Relaxed structures from a DFT study of the reaction O-H* + SiH3(NiPr2) → O-SiH3* + HNiPr2 (first ligand exchange) on hydroxylated monoclinic HfO2(-111), with 2.3 terminal OH, 2.3 bridging OH and 2.3 H2O per nm²

They can include metastable forms and reference structures, such as a clean host or a free molecule. Learned potentials proposed many of the starting structures, and made any amorphous part.

A slab (H26Hf36O84Si), relaxed in r2SCAN+rVV10 with the first 54 atoms held:
147
Lattice="11.8704 0 0 -4.9449 11.0328 0 0 0 30" pbc="T T F"
H 5.781 0.335 6.001
H 0.175 4.016 6.002
H 6.436 7.677 6
H 2.74 1.61 6.149
H 3.403 8.965 6.148
O 3.085 2.509 6.249
H 2.27 3.106 6.204
H 9.008 5.277 6.155
H 8.532 6.772 6.204
O 3.746 9.864 6.249
H 2.93 10.46 6.204
O -2.521 6.178 6.25
O 6.57 0.337 6.549
O 7.226 7.679 6.548
O 0.964 4.016 6.55
H 7.351 2.435 6.778
H 1.745 6.111 6.779
H -3.86 9.795 6.774
O 7.866 3.129 7.224
O 2.26 6.805 7.224
O -3.345 10.486 7.223
O 10.631 0.476 7.784
O 5.026 4.154 7.785
O -0.58 7.831 7.784
O 4.208 0.469 7.934
O -1.398 4.146 7.936
O 4.867 7.824 7.936
Hf 9.511 2.274 8.338
Hf 3.906 5.952 8.338
Hf -1.699 9.63 8.337
Hf 3.778 2.548 8.42
Hf -1.828 6.225 8.42
Hf 4.438 9.903 8.42
O 8.237 0.675 8.486
O 2.632 4.353 8.487
O -2.974 8.031 8.483
Hf 6.253 0.118 8.598
O 1.75 1.951 8.561
Hf 0.649 3.796 8.598
O 8.016 5.628 8.565
Hf 6.913 7.473 8.598
O 2.41 9.307 8.561
Hf 0.501 0.396 8.9
Hf 6.766 4.074 8.9
Hf 1.161 7.751 8.899
O 5.815 2.093 9.198
O 0.21 5.771 9.199
O 6.476 9.449 9.198
O -0.583 2.231 9.48
O 5.682 5.909 9.48
O 0.077 9.586 9.479
O 8.479 3.11 9.806
O 2.873 6.789 9.806
O -2.731 10.466 9.805
O 3.739 2.858 10.46
O -1.859 6.537 10.46
O 4.403 10.211 10.455
O 6.62 0.166 10.834
O 1.019 3.848 10.841
O 7.281 7.516 10.842
O 0.205 0.295 11.021
O 6.468 3.974 11.023
O 0.864 7.645 11.026
Hf 5.461 1.996 11.356
Hf -0.141 5.671 11.358
Hf 6.123 9.35 11.358
O 4.2 0.414 11.58
Hf -0.265 2.3 11.616
O -1.403 4.089 11.567
Hf 5.997 5.976 11.636
O 4.863 7.77 11.592
Hf 0.397 9.65 11.614
O 9.655 1.689 11.833
Hf 8.509 3.494 11.808
O 4.039 5.363 11.826
Hf 2.908 7.167 11.812
O -1.556 9.03 11.837
Hf -2.7 10.84 11.806
Hf 8.394 0.108 12.031
Hf 2.788 3.78 12.046
Hf -2.819 7.45 12.041
O 1.768 1.807 12.388
O 8.032 5.488 12.393
O 2.437 9.166 12.383
O 7.234 1.947 12.566
O 1.629 5.618 12.592
O -3.977 9.292 12.567
O 4.503 2.912 12.942
O 5.168 10.269 12.933
O -1.112 6.531 12.958
O -0.218 2.728 13.628
O 0.433 10.055 13.611
O 6.02 6.342 13.65
O 8.854 3.559 13.935
O -2.368 10.91 13.93
O 3.255 7.24 13.953
O 8.043 0.019 14.173
O 2.42 3.683 14.206
O -3.165 7.368 14.19
Hf 1.492 1.704 14.508
Hf 7.751 5.39 14.522
Hf 2.143 9.074 14.503
O 0.865 7.522 14.698
O 0.229 0.151 14.786
Hf 7.606 1.98 14.794
Hf 2.017 5.682 14.791
Hf -3.612 9.335 14.793
O 5.623 1.415 14.917
O 6.515 3.818 14.852
O 6.273 8.779 14.941
Hf 4.482 3.225 14.973
Hf -1.121 6.924 14.977
Hf 5.131 10.598 14.961
Hf -1.263 3.517 15.107
O 0.077 5.108 15.124
Hf -0.606 10.873 15.085
Hf 4.999 7.202 15.157
O 4.057 5.253 15.425
O 9.65 1.648 15.463
O -1.567 8.993 15.456
O 3.217 1.624 15.633
O -2.366 5.313 15.625
O 3.877 9.027 15.612
O 0.351 2.548 16.216
O 6.698 6.322 16.19
O 1.032 9.986 16.191
H 1.557 10.672 16.641
H 7.203 6.997 16.67
O 7.296 1.689 16.84
H 0.885 3.125 16.773
O 1.992 6.142 16.849
O -3.906 9.172 16.85
O -0.409 7.156 17.128
O 5.844 10.687 17.127
H 11.144 0.555 17.179
H 5.991 2.586 17.181
O 5.16 3.162 17.151
H 0.497 6.728 17.154
H -0.222 8.107 17.164
H 6.653 10.087 17.186
H 4.365 7.129 17.335
H 8.087 1.687 17.386
H 5.455 4.056 17.369
H -3.115 9.181 17.394
Si 3.194 6.36 17.906
H 3.769 5.109 18.452
H 2.729 7.218 19.025

A slab (H26Hf36O84Si), relaxed in r2SCAN+rVV10 with the first 54 atoms held:
147
Lattice="11.8704 0 0 -4.9449 11.0328 0 0 0 30" pbc="T T F"
H 5.781 0.335 6.001
H 0.175 4.016 6.002
H 6.436 7.677 6
H 2.74 1.61 6.149
H 3.403 8.965 6.148
O 3.085 2.509 6.249
H 2.27 3.106 6.204
H 9.008 5.277 6.155
H 8.532 6.772 6.204
O 3.746 9.864 6.249
H 2.931 10.46 6.204
O -2.521 6.178 6.25
O 6.57 0.337 6.549
O 7.226 7.679 6.548
O 0.965 4.016 6.55
H 7.351 2.435 6.778
H 1.745 6.111 6.779
H -3.86 9.795 6.774
O 7.866 3.129 7.224
O 2.26 6.805 7.224
O -3.345 10.486 7.223
O 10.631 0.476 7.784
O 5.025 4.154 7.785
O -0.58 7.831 7.784
O 4.208 0.469 7.934
O -1.397 4.146 7.936
O 4.867 7.824 7.936
Hf 9.511 2.274 8.338
Hf 3.906 5.952 8.338
Hf -1.699 9.63 8.337
Hf 3.778 2.548 8.42
Hf -1.828 6.225 8.42
Hf 4.438 9.903 8.42
O 8.237 0.675 8.486
O 2.632 4.353 8.487
O -2.974 8.031 8.483
Hf 6.253 0.118 8.598
O 1.75 1.951 8.561
Hf 0.649 3.796 8.598
O 8.016 5.628 8.565
Hf 6.913 7.473 8.598
O 2.41 9.307 8.561
Hf 0.501 0.396 8.899
Hf 6.766 4.074 8.9
Hf 1.161 7.751 8.899
O 5.815 2.093 9.198
O 0.21 5.771 9.199
O 6.476 9.449 9.198
O -0.583 2.231 9.48
O 5.682 5.909 9.48
O 0.077 9.586 9.479
O 8.479 3.11 9.806
O 2.873 6.789 9.806
O -2.731 10.466 9.805
O 3.738 2.854 10.441
O -1.869 6.546 10.462
O 4.416 10.21 10.453
O 6.625 0.152 10.831
O 1.007 3.849 10.826
O 7.282 7.524 10.851
O 0.207 0.293 11.024
O 6.467 3.977 11.021
O 0.859 7.648 11.024
Hf 5.481 1.978 11.32
Hf -0.153 5.68 11.355
Hf 6.132 9.351 11.358
O 4.21 0.41 11.571
Hf -0.27 2.297 11.614
O -1.41 4.09 11.564
Hf 6.002 5.981 11.645
O 4.864 7.766 11.594
Hf 0.388 9.647 11.65
Hf 8.502 3.498 11.813
O 4.048 5.359 11.836
Hf 2.908 7.157 11.81
O -1.563 9.036 11.846
Hf -2.688 10.851 11.811
O 9.659 1.681 11.85
Hf 8.397 0.101 12.019
Hf 2.765 3.795 12
Hf -2.825 7.451 12.058
O 1.774 1.822 12.379
O 8.027 5.489 12.405
O 2.446 9.148 12.372
O 7.23 1.941 12.544
O 1.621 5.629 12.564
O -3.962 9.307 12.588
O 4.487 2.893 12.87
O 5.164 10.214 12.943
O -1.126 6.549 12.951
O -0.213 2.756 13.613
O 6.041 6.386 13.661
O 0.422 10.016 13.659
O 8.835 3.555 13.935
O 3.286 7.186 14.008
O -2.301 10.956 13.961
O 8.056 0.038 14.128
O 2.463 3.727 14.147
O -3.19 7.375 14.227
Hf 1.487 1.737 14.498
Hf 7.716 5.381 14.548
Hf 2.15 9.055 14.478
O 0.213 0.203 14.596
O 6.496 3.754 14.739
O 0.885 7.482 14.716
O 5.598 1.376 14.85
Hf 7.586 1.942 14.794
Hf 4.503 3.134 14.824
Hf 1.965 5.668 14.82
Hf -3.538 9.406 14.782
O 0.04 5.1 15.015
Hf -1.14 6.912 14.976
Hf 5.16 10.687 14.951
Hf -1.287 3.532 15.084
Hf 5.054 7.398 15.139
O 6.39 8.857 15.143
Hf -0.595 10.838 15.243
O -1.534 8.934 15.441
O 9.629 1.675 15.473
O 3.919 9.12 15.549
O 3.215 1.724 15.639
O 4.077 5.122 15.595
O 9.483 5.302 15.629
O 1.158 9.867 16.142
O 0.346 2.592 16.192
O 6.485 6.007 16.216
H 1.709 10.517 16.614
H 0.867 3.194 16.739
O -3.519 10.157 16.722
O 7.234 1.401 16.789
H 5.418 3.754 16.924
Si 5.151 5.288 16.895
O 1.771 5.741 16.879
H 4.49 6.934 16.93
H 10.999 0.823 17.143
O -0.435 7.029 17.122
H 6.877 10.536 17.087
O 5.926 10.898 17.071
H 0.436 6.503 17.169
H -0.172 7.955 17.229
O 4.665 0.532 17.432
H 5.573 0.939 17.398
H 8.001 1.414 17.37
H 2.505 5.996 17.444
H -2.955 9.718 17.363
H 4.046 1.276 17.462
H 4.851 5.398 18.347
